- Na₃BaO₈ [I4/mmm]: r2SCAN magnetic moment 0.25 μB per atom
- SrBaPBr [R3m]: r2SCAN+rVV10 shifted to the HSE06 gap refractive index at long wavelengths 2.29, electronic permittivity 5.24, refractive index at 589 nm 2.70, birefringence at long wavelengths 0.024, birefringence at 589 nm 0.211, onset of direct absorption at 1 per μm 2.12 eV
- ScMgGa [P63/mmc]: r2SCAN volume 19.6 Å³ per atom
- V₂MgCu₂O₈ [C2/m]: r2SCAN energy above hull 27 meV/atom, cohesive energy 5.27 eV/atom, density 4.35 g/cm³
- GaZn₂Ir₂NiZr₃ [Amm2]: r2SCAN mean interband ε2 from 800 to 2500 nm 43
- C8H6N6O5 [P-1]: r2SCAN+rVV10 shifted to the HSE06 gap onset of direct absorption at 1 per μm 3.88 eV, calculated onset above band gap 0.06 eV, onset of direct absorption at 10 per μm 3.97 eV, direct absorption at 589 nm 0.00 per μm, efficiency of an ideal solar cell 0.5 μm thick by direct absorption 0.1 %
- Ir₅Fe [Cm]: r2SCAN states at the Fermi level per eV per atom of its element (Fe 3d) 0.57, states at the Fermi level per eV per atom of its element (Ir 5d) 0.91
- C12H16Cl2CuN4O8 [P-1]: r2SCAN+rVV10 other spins edge below the valence band top 0.73 eV, other spins edge above the conduction band bottom 1.01 eV
- KLi2AsSe4 [I-42m]: HSE06 calculated band gap 1.79 eV
- Cu₂Rh₂La₃Si₄ [Immm]: r2SCAN unscreened plasma energy of free electrons 3.73 eV, least unscreened plasma energy over polarisations 3.29 eV, lowest plasmon 14.37 eV, plasmonic quality −ε1/ε2 at 633 nm 0.18, sunlight absorbed by an opaque piece 43 %, daylight through a 10 nm film 33 %
- V6GeSi [Pm-3]: r2SCAN mean Bader basin volume (V) 11.4 Å³, mean Bader basin volume (Ge) 18.2 Å³, mean Bader basin volume (Si) 17.5 Å³
- Ga₄AgY₅ [P4/mmm]: r2SCAN formation energy -0.58 eV per atom
- PtAgBa₂O₆ [I4/m]: r2SCAN hydrostatic bulk modulus 97.3 GPa
- ScFe2RuC [P4/mmm]: r2SCAN states at the Fermi level per eV per atom of its element (Sc 3d) 0.24, states at the Fermi level per eV per atom of its element (Fe 3d) 0.40, states at the Fermi level per eV per atom of its element (Ru 4d) 0.38, states at the Fermi level per eV per atom of its element (C 2p) 0.048
- LiAgMnCl4 [Imma]: r2SCAN+U volume 22.4 Å³ per atom
- Al₅ZrSc₂ [I4/mmm]: r2SCAN mean Bader basin volume (Sc) 12.6 Å³, mean Bader basin volume (Zr) 16.8 Å³, mean Bader basin volume (Al) 20.6 Å³
- Sn₂RuSc₈ [Immm], ruthenium-99 Mössbauer spectra: r2SCAN isomer shift against Ru metal (Ru) 0.15 mm/s, quadrupole coupling (Ru) -1.07 mm/s, field gradient Vzz (Ru) -13.8 ×10²¹ V/m², field gradient's asymmetry (Ru) 0.29
- Sr2Ga3Al4Sn [P-4m2]: r2SCAN field gradient Vzz (Sr) 1.64 ×10²¹ V/m², field gradient's asymmetry (Sr) 0.37, quadrupole coupling size (Sr) 12.1 MHz, highest NQR line (Sr) 1.99 MHz, field gradient Vzz (Sn) -12.3 ×10²¹ V/m², field gradient's asymmetry (Sn) 0.00
- CuLaBaTe₂S [Cmcm]: r2SCAN+rVV10 electron density of states mass 0.54 m_e, effective density of conduction states at 300 K 9.9e+18 per cm³, distance to the next conduction band 0.49 eV, hole mass 0.75 m_e, hole density of states mass 1.0 m_e, effective density of valence states at 300 K 2.6e+19 per cm³
- Pd₃NiTi₂HfAs₄ [Pm]: r2SCAN shear modulus 58.1 GPa, Young's modulus 153 GPa, Poisson ratio 0.32, density 8.69 g/cm³, hydrostatic bulk modulus 140 GPa, universal anisotropy index 0.26
- BaCu₄TiO₁₇P₄ [P42₁2]: r2SCAN+U field gradient Vzz (P) 1.92 ×10²¹ V/m², field gradient's asymmetry (P) 0.38
- Pd₃CeRb₂S₆ [Fmmm]: r2SCAN+rVV10 formation energy -1.18 eV per atom
- Ga₃RuV₁₂ [Pmmm]: r2SCAN electrons per atom (filled shells, V 3d) 4.0, band centre from the Fermi level (filled shells, V 3d) -1.56 eV, electrons per atom (filled shells, Ru 4d) 7.3, band centre from the Fermi level (filled shells, Ru 4d) -3.21 eV, electrons per atom (filled shells, Ga 4s) 1.2, band centre from the Fermi level (filled shells, Ga 4s) -7.31 eV
- CaSiTeO6 [P-31c]: r2SCAN shifted to the HSE06 gap onset of direct absorption at 1 per μm 5.85 eV, calculated onset above band gap 0.34 eV, onset of direct absorption at 10 per μm 6.24 eV, direct absorption at 589 nm 0.00 per μm, efficiency of an ideal solar cell 0.5 μm thick by direct absorption 0.0 %
- TiP (titanium phosphide) [P6₃/mmc]: r2SCAN (remark: metallic, and in good metals electrons carry most of the heat) electronic thermal conductivity by Wiedemann Franz at 300 K 27 W/(m K), bulk over shear modulus 1.48, longitudinal sound speed 8.09 km/s, transverse sound speed 4.82 km/s, mean sound speed 5.34 km/s, Debye temperature 638 K, minimum lattice thermal conductivity 1.6 W/(m K)
- HfCe₃K₃S₈ [R-3m]: r2SCAN+rVV10 shifted to the HSE06 gap calculated onset above band gap 0.13 eV, onset of direct absorption at 10 per μm 5.21 eV, direct absorption at 589 nm 0.00 per μm, efficiency of an ideal solar cell 0.5 μm thick by direct absorption 6.1 %
- CdMgRbF₆ [C2/m]: r2SCAN nearest neighbours (Mg–F) 1.92 Å, nearest neighbours (F–F) 2.03 Å, nearest neighbours (Cd–F) 2.15 Å, nearest neighbours (Rb–F) 2.74 Å
- Sr3SeF3 [R-3]: r2SCAN electrons outside the atoms per formula unit 0.45
- Rb2SrGeBr6 [P21/c]: r2SCAN+rVV10 energy above hull 44 meV/atom, cohesive energy 3.35 eV/atom, density 3.87 g/cm³
- Sn₄Mg [I4/mmm]: r2SCAN reflectance (450 nm) 57 %, reflectance (550 nm) 65 %, reflectance (633 nm) 60 %, reflectance (650 nm) 60 %
- CuAgK₂Cl₄ [Imma]: r2SCAN+rVV10 energy above hull 81 meV/atom, cohesive energy 3.19 eV/atom, density 3.15 g/cm³
- C₁₈H₂₄CdN₁₀O₆ [P-1]: r2SCAN+rVV10 hole mass (at 8° from [1−1−1]) 4.0 m_e, hole mass (at 14° from [01−1]) 7.7 m_e, hole mass (at 13° from a) 11 m_e